tetragonal HfN4Ti4 (I4/m), substitutional Bi impurity at the Ti site (BiTi), 1 in 16
functional: r2SCAN
density of states within about 0.4 eV of the Fermi level: 0.453 states/eV per atom

tetragonal Ag6Al (I4/mmm)
functional: HSE06
remark: doubtful: it includes the strain energy of another functional's geometry
energy of formation: 0.0 eV per atom

tI32-BaGe3, substitutional Sr impurity at the Ba site (SrBa) (12-fold site), 1 in 8
functional: vdW-DF2
remark: doubtful: it includes the strain energy of another functional's geometry
substitution energy: 0.1 eV

D022 niobium trialuminide, substitutional Zr impurity at the Al site (ZrAl) (site 1 of 2), 1 in 27
functional: r2SCAN
density of states within about 0.4 eV of the Fermi level: 0.185 states/eV per atom